First-principles data

fcc palladium hydride by optB88-vdW//rev-vdW-DF2 (remark: not checked against measurements; counts from a falsely ferromagnetic state of an element; has imaginary modes) → Gibbs energy of formation, harmonic approximation, 200 °C, H2 pressure 1 bar, from solid Pd 0.005 eV/atom, Gibbs energy of formation, harmonic approximation, 300 °C, H2 pressure 1 bar, from solid Pd 0.015 eV/atom, Gibbs energy of formation, harmonic approximation, 400 °C, H2 pressure 1 bar, from solid Pd 0.024 eV/atom
α-gallium nitride, (Ge_Ga + V_Ga) complex, charge 0, spin 1, about C1 symmetry, nucleus: Ga with 4 N at 1.92 to 1.97 Å, 4.76 Å from the atom with the most spin by PBEsol on HSE06 geometries → ⁶⁹Ga quadrupolar coupling constant C_Q -14.1 MHz, Voronoi spin population of the atom -0.001 electrons
SiCl4 adsorbed on fluorinated hexagonal La2O3(0001), with 15.0 F per nm², molecular adsorption, coverage 0.83 nm⁻² by RPBE-D3//r2SCAN+rVV10 (remark: not checked against measurements; one of several forms of this termination; the surface is metastable, as it has a lower form) → adsorption energy, defined as E(adsorbate/surface) − E(surface) − E(free adsorbate) -0.38 eV
free-standing defect-free graphene with one W adatom, at 6% biaxial tensile strain by RPBE on r2SCAN+rVV10 geometries (remark: not checked against measurements; assumes that the spin changes freely) → cross-layer diffusion barrier starting at the landing site 2.43 eV
bare Mo(110) versus amorphous SiO2 with 4.1 OH per nm², initial uptake of MoO2Cl2 after the inhibitor hexamethyldisilazane (100 Pa; a layer with a one-molecule gap in each cell wherever it stays), precursor at 10 Pa by transition-state theory on rev-vdW-DF2//r2SCAN+rVV10 (no better than guessing on published processes) (remark: this method missed its lab check on sticking probabilities; first steps on ideal surfaces, not a film's selectivity; one patch of a glass that a learned potential made; the reference surface relaxed to a lower form; the slab has a lower form; this approach missed its lab check on selectivity) → log10 of the ratio of the uptake rate on Mo(110) to that on SiO2 at 250 °C 7.5
wurtzite GaN containing 16.7 at.% boron relative to total cations, (0001) film, ε_xx = ε_yy = +3%, single SQS cell (Ga40B8N48), single ferroelectric domain by LDA (remark: not checked against measurements) → stiffness tensor element c11 327 GPa, stiffness tensor element c12 92 GPa, stiffness tensor element c13 95 GPa, stiffness tensor element c33 394 GPa, stiffness tensor element c44 111 GPa
reaction MoH2Cp2(g) + 7 CH3OH(g) → Mo(s) + 7 CO(g) + 10 CH4(g) by ωB97M-V with measured sublimation enthalpies (remark: this method missed its lab check) → Δ_rH(298 K) -4.13 eV
melt-quenched amorphous InGaZnO4 (quench rate 3 K/ps), Ga atom (bonded to 4 O; 2.77 Å from the defect) at an O vacancy holding one H (charge +1; as H on metal; the missing O was bonded to 1 In, 1 Ga and 1 Zn; nearest metals In at 1.7 Å, Ga at 2.1 Å, Zn at 2.2 Å, Zn at 2.8 Å and Ga at 3.0 Å) by HSE06 on r2SCAN geometries (remark: such values missed their lab check; a learned potential made the glass) → ⁷¹Ga quadrupolar coupling constant C_Q 30.7 MHz